First-principles data

amorphous oxide with a metal composition of In:Ga:Zn = 2:3:1, In atom (bonded to 5 O; to 6 O without the defect; 2.50 Å from the defect) at an O vacancy with one H 3.0 Å away (charge -1; as H on metal; the missing O was bonded to 2 Ga and 1 Zn; the metals nearest to the vacant site are Zn at 1.8 Å, In at 2.0 Å, In at 2.5 Å, Ga at 3.3 Å and Ga at 3.5 Å) by HSE06 on r2SCAN geometries (remark: such values missed their lab check, which had only other elements; a learned potential made the glass; metals trap two of the electrons, and in HSE06 such forms are almost never as stable as charge +1; includes a lasting rearrangement of the glass) => ¹¹⁵In quadrupole coupling C_Q (eQV_zz/h) 217 MHz
bare MgO(100) surface, C atom (bonded to N and 3 C; one of 2 alike) of intact adsorbed W(NtBu)2(NMe2)2, 0.57 nm⁻² coverage by PBEsol ΔSCF on r2SCAN+rVV10 geometries (remark: not checked against measurements) => core-level C 1s binding-energy shift (relative to C bonded to N and 3 C in gaseous W(NtBu)2(NMe2)2) -0.29 eV
indium phosphide in F-43m, periodically ordered alloy containing 1 Sn_In per 8 In lattice sites, charge-neutral In7SnP8 cell with F-43m symmetry, sheared on the (111) plane in the [11-2] direction, remaining stresses relaxed to zero by GGA-PBEsol (remark: not checked against measurements; another distortion may set in much earlier; earlier instabilities weren't tested) => ideal shear strength (first maximum of the true stress) 2.71 GPa, engineering shear strain γm corresponding to the stress maximum 31.5 %, relative change in theoretical shear strength compared with the undoped material -31.9 %
monoclinic zirconia, Si(Zr), charge state 0, optimized geometry with off-center Si, 1E20 defects/cc, directional average by PBEsol (partly with r2SCAN force constants) + T-matrix and Boltzmann transport (remark: the same calculation in r2SCAN missed its lab check; the host's anharmonic force constants fit less well than usual) => relative reduction in κph (300 K) 22 %, Δ(1/κ) at room temperature 26 m K/kW